First-principles data

Ag2SbO4 (space group P4_122); r2SCAN shifted to the HSE06 gap; refractive index at long wavelengths 2.50; electronic permittivity 6.25; refractive index at 589 nm 2.98; birefringence at long wavelengths 0.339; birefringence at 589 nm 2.019; onset of direct absorption at 1 per μm 1.36 eV
Y5Sn4 (space group Pnma); DFT-r2SCAN; density 5.97 g/cm³